DFT results

With DFT-HSE06, we obtain for Al on Si's site in HfSiO4 (space group I41/amd) (charge +1, spin 1, about C2 symmetry, nucleus: Al with 4 O at 1.68 to 1.79 Å, part of the defect, 1.79 Å from the atom with the most spin) (remark: a lower, rearranged state exists; the isotropic part lacks core polarization) an isotropic ²⁷Al hyperfine coupling a of -22.3 MHz and an axial ²⁷Al hyperfine coupling b (A∥ = a + 2b) of 0.84 MHz.

Calculations on the etch step (*Ge)(*GeH)(*Si)SiH + H(g) → (*Ge)(*GeH)SiH2 + *Si• (H• breaking the Si-Si back bond) on hydrogen-passivated Si<sub>0.5</sub>Ge<sub>0.5</sub>(100)-2×1 surface with a single H bonded to every dimer atom (at a site with one Si that starts bonded to H at 1.49, Si at 2.36, Ge at 2.40 and Ge at 2.45 Å, whose 2.36 Å bond breaks, 1.22 nm² cell) with HSE06-D3(BJ)//r2SCAN+rVV10 (remark: its k-points omit Γ, so the gap may be too wide; one random arrangement of the alloy) yield a calculated gap of the thin slab with its surface states (before the step) of 2.07 eV, a highest occupied level of the slab (before the step, relative to vacuum) of -5.27 eV, a lowest unoccupied level of the slab (before the step, relative to vacuum) of -3.20 eV and a calculated gap of the thin slab with its surface states (with the products adsorbed) of 1.16 eV.

Calculations on CH<sub>3</sub>CH<sub>2</sub>CH<sub>3</sub>(ads) → CH<sub>3</sub>CH<sub>2</sub>CH<sub>2</sub>(ads) + H(ads) on Al-terminated θ-phase CuAl<sub>2</sub>(001) with harmonic transition-state theory on optB88-vdW//rev-vdW-DF2 (remark: the same calculation in rev-vdW-DF2 missed its lab check on barriers) yield a log10 of the forward rate constant in s⁻¹ (200 °C) of -2.3, a log10 of the forward rate constant in s⁻¹ (300 °C) of 0.2, a log10 of the forward rate constant in s⁻¹ (400 °C) of 1.9, a log10 of the backward rate constant in s⁻¹ (300 °C, per site at unit coverages) of 1.8 and a log10 of the reaction probability per collision from the gas (300 °C) of -12.0.

Calculations on B-O bond cleavage in BF<sub>2</sub>-OSi(OH)<sub>3</sub> (a borosilicate glass cluster model) by HF with H<sub>3</sub>O⁺ in aqueous solution (associative mechanism, 3 additional explicit waters, preformed etchant complex at 1 mol/L) with PBE0-D3(BJ)/SMD//B3LYP-D4 (remark: this method missed its lab check; rough, as its top isn't a saddle) yield a Gibbs energy barrier at 25 °C (largest rise from the reactants or any minimum reached first) of 64.3 kJ/mol and a log10 of the Eyring rate per bond in s⁻¹ (25 °C, 1 mol/L of preassociated etchant) of 1.5.

Calculations on the etch reaction ZnO(s) + 2 HCl(g) + pyridine(g) → ZnCl2(py)(g) + H2O(g) (py = pyridine) of ZnO(s) (space group P63mc) with HSE06-D3(BJ)//r2SCAN+rVV10 (remark: only r2SCAN+rVV10 has a lab check's verdict) yield an overall reaction energy per atom removed of -1.16 eV.

With RPBE//r2SCAN+rVV10, we obtain for the reaction O-HfCl3* + O → O-HfOCl2* + Cl (ligand's substitution by a radical; following O-H* + HfCl4 → O-HfCl3* + HCl; the grafted Hf is bonded to one O and one OH of the surface) on hydroxylated (101) surface of α-cristobalite SiO<sub>2</sub>, 4.9 OH nm⁻², all single silanols (lateral cell area of 1.63 nm²) (remark: not checked against measurements) a reaction energy (from the separated reactants to the separated products) of -0.15 eV.

With HSE06 on r2SCAN geometries, we obtain for an O atom (of a hydroxyl; neighbours Zn at 1.96 Å (which has 4 O), Zn at 2.02 Å (4 O), In at 2.52 Å (5 O); H at 0.963 Å; 0.96 Å from the defect) at interstitial H (charge +1; as a hydroxyl; nearest metals Zn at 2.6 Å, Zn at 2.6 Å and In at 3.1 Å) in a-InGaZnO<sub>4</sub> at a low density of 4.75 g/cm³ (remark: such values missed their lab check; a learned potential made the glass) a quadrupole coupling C_Q of ¹⁷O of -6.64 MHz and a field-gradient asymmetry η of 0.55.

Calculations on a stack of α-In2Se3 (fourfold side down), α-In2Se3 (fourfold side up) and α-In2Se3 (fourfold side down) (bottom to top) in AbBcA CbAaC BcCaB stacking (sites lettered from the bottom, anions in capitals) with r2SCAN+rVV10 (remark: not checked against measurements) yield a lattice constant (fixed at the lone layer's) of 4.028 Å, a magnitude of the electrostatic potential step across a lone α-In2Se3 layer on this lattice of 1.364 V, an interlayer binding energy (per interface) of 15.65 meV/Å², an electrostatic potential step (vacuum above minus below) of -1383.2 mV and an out-of-plane 2D polarization (positive upward) of -12.247 pC/m.

Calculations on the etch step (*Si)2(*SiCl)SiCl + NH3(g) → (*Si)2(*SiCl)Si(NH2) + HCl(g) (NH3 replacing Cl) on Si(100)-(2×1), with one Cl on each dimer atom (1.18 nm² cell) with HSE06-D3(BJ)//r2SCAN+rVV10 with a ωB97M-V cluster correction (remark: not checked against measurements) yield an adsorption energy before reaction (negative if bound) of -0.13 eV, a reaction energy (from the separated reactants to the separated products) of 0.38 eV, a reaction energy (from the separated reactants to the adsorbed products, before desorption) of 0.25 eV and a desorption energy of the gaseous product of 0.13 eV.

Calculations on O-vacancy defect near the interface of an amorphous SiO<sub>2</sub> film on amorphous InGaZnO<sub>4</sub> (model #2) (5.4 Å into the amorphous SiO2 from interface 1, total charge 0, reaction: Si-Si + H2 → Si-H + H-Si) with DFT-r2SCAN (remark: one path at one site in one model; may include a change elsewhere in the stack; only H's modes are counted; not checked against measurements) yield a zero-point correction to the forward barrier (with hydrogen) of 0.023 eV, a zero-point correction to the forward barrier (with deuterium) of 0.017 eV, a zero-point correction to the reverse barrier (with hydrogen) of -0.111 eV, a zero-point correction to the reverse barrier (with deuterium) of -0.078 eV, a zero-point correction to the reaction energy (with hydrogen) of 0.134 eV and a zero-point correction to the reaction energy (with deuterium) of 0.095 eV.

Calculations on a Ga atom (neighbours O at 1.87, 1.91, 1.91 and 2.01 Å; H at 1.72 Å; nearest metal Ga at 2.86 Å; 1.72 Å from the defect) at an O vacancy holding one H (charge -1; as H on metal; the missing O was bonded to 3 Ga; nearest metals Ga at 1.8 Å, Ga at 1.9 Å, Ga at 2.4 Å, Ga at 3.3 Å and Ga at 3.6 Å) in Ga<sub>2</sub>O<sub>3</sub> in the amorphous state with HSE06 on r2SCAN geometries (remark: such values missed their lab check; a learned potential made the glass; metals trap two of the electrons, and in HSE06 such forms are almost never as stable as charge +1) yield a quadrupole coupling C_Q of ⁷¹Ga of -15.8 MHz and a field-gradient asymmetry η of 0.84.

Calculations on gaseous Ta(NtBu)H2 (name: (tert-butylimido)dihydridotantalum) with CCSD(T)//ωB97X-D3(BJ) (remark: not checked against measurements) yield a vertical ionization energy of 7.25 eV, an adiabatic ionization energy of 6.91 eV and a vertical electron affinity of 0.69 eV.

With DFT-r2SCAN, we obtain for an O dopant on a N site in beta-silicon nitride (N site with 3 Si ligands, mean bond length 1.74 Å, net spin moment 1 μB when the charge is -2 and 0 μB when it is -3, metastable geometry at charge -2) (remark: it has rearranged away from the named sites; one charge is never the lowest (negative U); such barriers missed their lab check, and real ones can be far lower) a classical capture barrier from the configuration-coordinate curves (electron capture at charge -2) of 0.27 eV, a Marcus capture barrier (electron capture at charge -2) of 0.27 eV and a Marcus capture barrier (hole capture at charge -3) of 1.24 eV.

Calculations on an In atom (neighbours O at 2.11, 2.11, 2.13 and 2.17 Å; H at 1.88 Å; nearest metal Ga at 3.06 Å; 1.88 Å from the defect) at an O vacancy holding one H (charge +1; as H on metal; the missing O was bonded to 2 In and 1 Ga; nearest metals In at 2.0 Å, In at 2.1 Å, Ga at 3.0 Å, In at 3.3 Å and Zn at 3.3 Å) in amorphous multicomponent oxide with In, Ga and Zn cations in a mole ratio of 1:2:1 with HSE06 on r2SCAN geometries (remark: such values missed their lab check, which had only other elements; a learned potential made the glass) yield a quadrupole coupling C_Q of ¹¹⁵In of 176 MHz and a field-gradient asymmetry η of 0.67.

Calculations on the reaction MoBr* → Mo* + Br* on Si-terminated tetragonal MoSi2(112) precovered with 7.3 Si per nm² (lateral cell area: 1.24 nm²) with RPBE//rev-vdW-DF2 (remark: this method puts whole depositions too far uphill; the surface itself rearranges; the layer rearranges into a lower form than its reference; the search may have missed a lower arrangement of the layer) yield a reaction energy (each species adsorbed separately) of 0.04 eV.

With ωB97M-V//ωB97X-D3(BJ), we obtain for the gas-phase dissociation Rh(MeCp)(C2H4)⁺ → Rh(MeCp)⁺ + C2H4 (remark: not checked against measurements) a dissociation energy at 0 K of 1.61 eV.

Calculations on the gas-phase reaction Ti(NMe2)3(OH) → Ti(NMe2)2(OH) + NMe2 with CCSD(T)//PBE0-D3(BJ) (remark: not checked against measurements) yield a bond dissociation enthalpy at 298 K of 339.8 kJ/mol.

Calculations on Si at the [001] Σ13 (320) symmetric tilt grain boundary in fcc Cu (one solute per 0.69 nm² of boundary area) with DFT-r2SCAN (remark: only its sign was checked against measurements) yield a Rice-Wang change in the work of separation per solute atom (negative if embrittling) (solute at its most stable site on either fracture surface) of -0.14 eV and a change in the work of separation per area (solute at its most stable site on either fracture surface) of -0.03 J/m².

Calculations on an adlayer of CH3O on Si-terminated IrSi(011) (axes b < a < c) (1.57 nm² cell) with rev-vdW-DF2 yield a work function (5.1 per nm²) of 4.55 eV and a mean Bader charge per adsorbate (5.1 per nm²) of -0.79 e.

With rev-vdW-DF2//r2SCAN+rVV10, we obtain for the reaction RuCp2 → C10H9Ru* + H* (dissociative adsorption) on bare Ru(0001) surface (lateral cell area of 1.01 nm²) (remark: not checked against measurements) an adsorption energy before reaction (negative if bound) of -0.99 eV and a reaction energy (from the separated reactants to the product) of -1.61 eV.

Calculations on the reaction of the OH⁻ anion with Ge(SiH<sub>3</sub>)(OH)<sub>2</sub>–SiH<sub>3</sub> (model compound for SiGe) that cleaves the Ge–Si linkage in water (extra explicit waters: 3, etchant: 1 M, mechanism: associative) with ωB97M-V/SMD//B3LYP-D4 (remark: this method missed its lab check) yield an electronic energy of the product complex relative to the separated reactants of -78.6 kJ/mol.

Calculations on the process e⁻ + Ge(SH)<sub>4</sub> → Ge(SH)<sub>3</sub> + SH⁻ (dissociative attachment, gas phase) with B2GP-PLYP-D3(BJ)//ωB97X-D3(BJ) (remark: not checked against measurements) yield a thermochemical threshold energy at 0 K of 0.89 eV.

With DFT-r2SCAN, we obtain for defect-free O site near the all-amorphous interface of HfO<sub>2</sub> on InGaZn<sub>4</sub>O<sub>7</sub> (3.1 Å into the amorphous HfO2 from interface 2, total charge +1, reaction: O-H → H on another O, sought towards the channel's middle) (remark: one path at one site in one model; not checked against measurements) a forward barrier of 0.24 eV.

Calculations on polar orthorhombic (Pca21) ZrO2 with Sm on 6.25% of the cation sites and compensating vacancies on 1.56% of the O sites (stress-free, one quasi-random Zr30Sm2O63 cell, uniform polarization reversal with oxygen crossing the cation planes, through Pbcm) with DFT-r2SCAN (remark: the same calculation in r2SCAN+rVV10 missed its lab check; real films switch at far lower fields) yield an intrinsic coercive field from the path's steepest slope (forward) of 15.4 MV/cm and an intrinsic coercive field from the path's steepest slope (backward) of 14.9 MV/cm.